Formula & Space group & System & Functional & Lowest zone-centre optic mode frequency (negative when imaginary) [cm⁻¹] \\
\hline
InGaPAs & P-4m2 & +0.75% biaxial strain in the (001) plane & LDA & 49.55 \\
MgAuAl & F-43m, #216 & at the lattice parameters of LuAuAl & PBE & 130.5 \\